Simulation summary

compound  system  theory  remark  stable charge with the Fermi level at the VBM of 4H-SiC [e]  stable charge with the Fermi level at the CBM of 4H-SiC [e]
C interstitial near the SiO2/4H-SiC(11-20) interface  interface 2, site 0.7 Å inside 4H-SiC, bonding (1C, 3Si) at +2 and (1C, 3Si) at -2  TASK  one site in one model; shallow levels aren't counted; includes a wider rearrangement of the stack; the defect moves or rebonds away from this site; its depth differs with its charge  2  -2